Computed values

| formula | symmetry | theory | largest principal value of Z*(W) [e] |
|---|---|---|---|
| Sr2NiWO6 | I4/m | derived from Berry phases for the Born charges (r2SCAN+U) | 7.37 |